[HSE06 on r²SCAN geometries] amorphous InGaZnO4, Ga atom (bonded to 4 O; 3.77 Å from the defect) at an O vacancy (charge +2; the missing O was bonded to 1 In and 2 Zn; nearest metals In at 2.2 Å, Zn at 2.4 Å, Zn at 2.5 Å, Ga at 2.7 Å and Ga at 2.8 Å) (remark: such values missed their lab check; a learned potential made the glass): C_Q(⁷¹Ga) = -10.6 MHz